Simulation summary

According to r²SCAN+rVV10, U2S3I2 in C2/m, #12 has an energy above hull of 69 meV/atom, a cohesive energy of 4.91 eV/atom, a density of 7.37 g/cm³ and a formation energy with spin-orbit coupling of -1.457 eV/atom.

At the r²SCAN level, Pt14IrMn in Amm2, #38 shows a states at the Fermi level of 1.51 per eV per atom.